{"formula": "ZrSn2S6", "sg": "No. 163", "xc": "r2SCAN+D3(BJ)", "ΔHf [eV atom⁻¹]": -0.94}